1. InGaZnO4 in #10, substitutional phosphorus impurity at the oxygen site (P_{O}), Ga and Zn ordered in rows, charge +1, on the O site with 2 Ga at 1.90 Å and 2 Zn at 1.99 to 2.34 Å, atom: O with 1 P at 1.71 Å and 1 In at 2.13 Å, 1.7 Å from the defect: r2SCAN ΔSCF (remark: such values missed their lab check) core-level O 1s binding-energy shift (relative to the same site in the perfect crystal) 1.29 eV, core-level O 1s binding-energy shift (relative to the mean over O's sites in the perfect crystal) 1.06 eV, initial-state part of the O 1s shift (relative to the same site in the perfect crystal) 1.27 eV, final-state (screening) part of the O 1s shift (relative to the same site in the perfect crystal) 0.02 eV